According to LDA, S$_{6}$TiVZr in Cm has a net magnetic moment of 0.11 μB/atom. According to MVS, MnScSi in Pnma (keeping the ScMnGe lattice) has a net magnetic moment of 0.00 μB/atom.